Calculated properties

Q: What does HSE06 give for an H-occupied O vacancy in amorphous In-Sn oxide with In:Sn = 5:1 (sample of 7 electron-trapping sites, Fermi energy at the conduction band edge) (remark: a learned potential made the glass; not checked against measurements)?
A: The proportion of sites with equilibrium charge state +1 is 100 %.

Q: What does HSE06 on r2SCAN geometries give for an O atom (bonded to 3 In; 3.27 Å from the defect) at an O vacancy with one H 3.3 Å away (charge -1; as H on metal; the missing O was bonded to 3 In and 1 Zn; the metals nearest to the vacant site are In at 1.7 Å, In at 2.1 Å, In at 2.5 Å, In at 2.7 Å and Zn at 3.7 Å) in amorphous In-Ga-Zn-O (In:Ga:Zn = 3:1:2) (remark: such values missed their lab check; a learned potential made the glass; it may ionize in a larger cell; metals trap two of the electrons, and in HSE06 such forms are almost never as stable as charge +1)?
A: The ¹⁷O NMR quadrupolar coupling parameter C_Q is 4.50 MHz.

Task: estimate the r2SCAN ΔSCF on r2SCAN+rVV10 geometries result for a Cl atom (in Cl3Si; bonded to Si) of the adsorbed product of the step SiCl3* → SiCl2* + Cl* (earlier: Si2Cl6 dissociates at its bond to SiCl3; SiCl3 = trichlorosilyl) on clean α-Al$_2$O$_3$(0001) surface (adsorbate coverage of 0.73 per nm²) (remark: not checked against measurements; the product may have lower forms).
Answer: Cl 2p3/2 BE shift (reference: Cl attached to Si in Si$_2$Cl$_6$ vapor) -2.36 eV, initial-state term of ΔE$_B$(Cl 2p3/2) relative to Cl attached to Si in Si$_2$Cl$_6$ gas -1.38 eV and final-state contribution to the Cl 2p3/2 core-level shift relative to Cl bonded to Si in gas-phase Si$_2$Cl$_6$ -0.98 eV

Q: What does r2SCAN+rVV10 give for the reaction Si-O + CH3OH → Si-OCH3 + H-O of one molecule with one Si-O bond in phosphosilicate glass with one P to eight Si (modelled as Si32P4O74) (at one 1.61 Å bond picked as typical, with the attacked Si bonded to 4 O, and the leaving O to 2 Si at an angle of 162° to the bond, at the transition state) (remark: the glass is a bond-switching model)?
A: The imaginary frequency (rest of the glass fixed) is 126 cm-1, the distance of the departing oxygen atom from the attacked silicon atom is 2.08 angstrom, the distance from the molecule-derived O to the attacked Si site is 1.75 angstrom, the interatomic distance between the reacting molecule's O and the migrating H is 1.49 angstrom and the interatomic distance between the departing O and the migrating H is 1.04 angstrom.

Q: What does rev-vdW-DF2 give for the C2–H bond-breaking step CHC* → C2* + H* on Al-terminated D023-ZrAl$_3$(110)?
A: The C-H bond length in the transition state (breaking bond) is 1.86 angstrom, the ν‡ (magnitude of the imaginary frequency, fixed slab) is 725 cm-1, the Bader charge on the adsorbate in the transition state (net) is -2.78 e and the E$_{ZPE}$(TS) − E$_{ZPE}$(IS) is -0.14 eV.

Task: estimate the r2SCAN+rVV10 result for the band of the O-H stretch of hydrogen-bonded OH bonded to Si (the higher in wavenumber of 2 such; one mode per cell) at the reacting site after the step O-H* + SiMe3(OEt) → O-SiMe2(OEt)* + CH4 on α-cristobalite SiO2(101) with 4.9 single silanols per nm² (1.6 nm² cell) (remark: not checked against measurements; the product may have lower forms).
Answer: surface-normal component of the infrared intensity per cell 200 km/mol

Task: estimate the LAK on r2SCAN geometries result for an O atom (bonded to 3 Ga; 3.05 Å from the defect) at an O vacancy (charge 0; the missing O was bonded to 1 In and 2 Ga; nearest metals Ga at 1.2 Å, In at 2.2 Å, Ga at 2.6 Å, Ga at 2.8 Å and Ga at 3.5 Å) in amorphous indium gallium oxide with an atomic In:Ga ratio of 1:2 (remark: such values missed their lab check; a learned potential made the glass).
Answer: ¹⁷O NMR quadrupolar coupling parameter C_Q 5.38 MHz

Q: What does HSE06-D3(BJ) give for the band of the skeletal bend at CH bonded to two C and Ru (mixed with the antisymmetric Ru-C stretch of CH bonded to two C and Ru; the lower in wavenumber of 2 such; 2 modes per cell) at the reacting site after the step N-H* + RuCp2 → N-Ru(C5H5)* + CpH on NH$_2$/NH-terminated β-Si$_3$N$_4$(0001) (6.0 NH$_2$ nm⁻², 6.0 NH nm⁻²) (cell area 1.5 nm²) (remark: not checked against measurements; the product may have lower forms)?
A: The surface-normal component of the infrared intensity per cell is 0.5 km/mol.

Q: What does DD-r2SCAN give for substitutional Al on the Hf site next to an O monovacancy in monoclinic HfO$_2$ [P2$_1$/c] (3-fold Hf-coordinated O site, mean distance 2.08 Å, total magnetic moment 0 μB for q = +1 and 1 μB for q = 0) (remark: the host also self-traps holes; such values missed their lab check)?
A: The vertical emission energy for recombination of a valence band hole with the defect in charge state 0 is 3.47 eV and the E$_{opt}$ (vertical), hole photoionization to the valence band from charge +1 is 5.87 eV.

Q: What does HSE06 give for substitutional F on the O site next to substitutional Li on the Be site in bromellite (BeO) (ground-state structure at each charge state q) (remark: the pair may not be bound; not checked against measurements)?
A: The E$_f$(strained) − E$_f$(unstrained) for q = -2 at E$_F$ = E$_{VBM}$, hydrostatic ΔV/V$_0$ = -1.5% is 315 meV, the E$_f$(strained) − E$_f$(unstrained) for q = -2 at E$_F$ = E$_{VBM}$, hydrostatic ΔV/V$_0$ = +1.5% is -316 meV, the formation enthalpy change of the defect in charge state -2 with -2% equibiaxial strain in the (001) plane, Fermi energy at the valence-band edge is 384 meV, the formation enthalpy change of the defect in charge state -2 with +2% equibiaxial strain in the (001) plane, Fermi energy at the valence-band edge is -795 meV, the strain-induced shift in formation energy for the lowest-energy defect orientation, uniaxial stress along [100], -1% strain, q = -2, E$_F$ = E$_{VBM}$ is 59 meV and the strain-induced shift in formation energy for the lowest-energy defect orientation, uniaxial stress along [100], +1% strain, q = -2, E$_F$ = E$_{VBM}$ is -169 meV.

Q: What does r2SCAN+rVV10 give for zinc blende GaN with Zn on 12.5% of the cation sites and W on 4.17% of the cation sites (stress-free, one quasi-random Ga40Zn6W2N48 cell) (remark: not checked against measurements)?
A: The a is 4.518 angstrom.

Task: estimate the rev-vdW-DF2 result for the transfer of one hydrogen atom from Ni(CH$_2$CHCH$_2$)$_2$* to the surface, leaving Ni(CH$_2$CHCH$_2$)(CH$_2$CHCH)*, on Al/Ni-terminated NiAl(110) with Ni preadsorbed at an areal density of 22.4 nm⁻² (surface cell area 0.94 nm²) (remark: the surface itself rearranges).
Answer: C-H bond length in the transition state (breaking bond) 1.78 angstrom, ν‡ (magnitude of the imaginary frequency, fixed slab) 595 cm-1, Bader charge on the adsorbate in the transition state (net) -0.35 e and E$_{ZPE}$(TS) − E$_{ZPE}$(IS) -0.10 eV

Task: estimate the r2SCAN on HSE06 geometries result for substitutional Ti on the Hf site next to a Si monovacancy in zircon-type HfSiO$_4$ (charge -1, spin 1/2, about C2v symmetry, nucleus: Si with 4 O at 1.62 to 1.64 Å, 3.36 Å from the atom with the most spin, mean of 2 alike) (remark: the isotropic part lacks core polarization).
Answer: isotropic HFCC of ²⁹Si 0.28 MHz and ²⁹Si anisotropic HFCC A$_{aniso}$ (A∥ = A$_{iso}$ + 2A_aniso) -0.38 MHz

Q: What does HISS give for substitutional Co on the Ti site in anatase TiO$_2$ [I4$_1$/amd] (overall spin moment 2 μB when the defect charge is +1, 1 μB when it is 0) (remark: the same atoms are lower as another defect; the host itself traps this carrier about as well; this method missed its lab check)?
A: The (+1/0) CTL above the VBM is 1.39 eV and the (+1/0) CTL below the CBM is 3.07 eV.

Q: What does r2SCAN give for an O atom (bonded to 3 In and 1 Ga; 2.63 Å from the defect) at interstitial H (charge -1; as H on metal; nearest metals Ga at 1.7 Å, In at 2.2 Å, In at 2.8 Å, Ga at 2.9 Å and Ga at 3.1 Å) in amorphous In-Ga oxide (In:Ga = 2:1) (remark: not checked against measurements; a learned potential made the glass; the structure isn't a minimum in HSE06; usually not the lowest form at this charge; without the cell's charged background, about 0.2 eV higher per unit of positive charge; with the core hole its sign may differ)?
A: The ΔE$_B$(O 1s, initial state) with respect to the pristine-film O average is -0.22 eV and the defect-induced initial-state shift in the O 1s binding energy of the same atom is -0.10 eV.

Task: estimate the transition-state theory on rev-vdW-DF2 on r2SCAN+rVV10 geometries result for one NH3 molecule in amorphous GeO2 (remark: not checked against measurements; a learned potential made the glass; may hold only below about 10^-8 Pa; uncertain by an order of magnitude or more; a real film may be far more permeable; in some cells a lower path may be missing, or one of the path's saddles is unconfirmed, so the barrier may be too low).
Answer: lg P at 25 °C (permeability P in mol/(m·s·Pa), dilute permeant, median over 5 cells) -19.6

Task: estimate the LAK ΔSCF on r2SCAN geometries result for an In atom (neighbours O at 2.04, 2.15, 2.30, 2.34 and 2.39 Å; H at 1.85 Å; nearest metal Zn at 3.03 Å; 1.85 Å from the defect) at an O vacancy holding two H (charge 0; as two H on metals; the missing O was bonded to 2 In and 1 Zn; nearest metals Zn at 2.0 Å, In at 2.1 Å, Zn at 2.9 Å, In at 3.1 Å and Zn at 3.4 Å) in amorphous In-Ga-Zn-O (In:Ga:Zn = 2:1:2) (remark: not checked against measurements; a learned potential made the glass; includes a lasting rearrangement of the glass).
Answer: In 3d BE shift vs. mean In BE of the defect-free film -0.03 eV

Q: What does PBE0-D3(BJ)//ωB97X-D3(BJ) give for the gas-phase dissociative ionization e⁻ + YCl3(NMe3) → YCl2(NMe3) + Cl⁺ + 2 e⁻ (remark: not checked against measurements)?
A: The thermochemical onset at 0 K is 18.64 eV.

Q: What does PBEsol at r2SCAN's lattice give for P on N's site next to interstitial F in wurtzite GaN [P63mc] (charge +1, Cs symmetry, local vibrational mode: the highest of 4, shared by the defect's F and P) (remark: may lie within the host's longitudinal optical band)?
A: The harmonic frequency is 741 cm-1.

Task: estimate the LAK on r2SCAN geometries result for cubic SrTiO3 (Pm-3m) with Cl on 4.17% of the O sites (2.1×10²¹ cm⁻³) (periodic array of neutral dopants, at the undoped r2SCAN lattice, no spin-orbit coupling) (remark: not checked against measurements; forms that distort the whole host were lower).
Answer: number of delocalised electrons contributed per dopant 1

Q: What does ωB97X-D3(BJ) give for the transition structure for formation of AlH(CH$_3$)Cl and GeH$_3$CH$_3$ via gas-phase ligand exchange of Al(CH$_3$)$_2$Cl with GeH$_4$ (on the singlet potential energy surface)?
A: The unsigned imaginary frequency ν$_i$ is 371 cm-1, the Al–Ge bond length (additional bond between the reactants) is 2.69 angstrom, the Al-Ge MBO (additional reactant–reactant bond) is 0.31 and the Hirshfeld group charge Q of the atoms originating from the first reactant is -0.07 e.

Task: estimate the r2SCAN result for polar orthorhombic (Pca21) HfO2 with Al on 6.25% of the cation sites and H on 3.12% of the anion sites (stress-free, one quasi-random Hf30Al2O62H2 cell, uniform polarization reversal with the polar and spacer layers swapping roles) (remark: not checked against measurements).
Answer: ΔE between final and initial polarization states, E$_{final}$ − E$_{initial}$, with dopants kept on their original sites 35.7 meV per formula unit and half of the polarisation reversal 2P_s along the c-axis 45.5 μC/cm²

Q: What does r2SCAN+rVV10 give for the reaction HI(g) → I(surface) + 1/2 H2(g) on initially clean ZrN(100) after adsorption of 7.2 I atoms per nm² (0.84 nm² surface cell) (remark: not checked against measurements)?
A: The mean energy of reaction for building up this coverage from zero is -2.04 eV.

Q: What does PBEsol on rescaled r2SCAN geometries give for the bound vacancy–carbon pair in W [Pm$\bar{3}$n] (lowest-energy W site, C with 6 W neighbours, energy includes creating the vacancy, C sourced from CH$_4$ with H$_2$ released) (remark: not checked against measurements)?
A: The solution energy without ZPE correction is 5.01 eV and the heat of solution with the ZPE correction calculated in r2SCAN is 4.43 eV.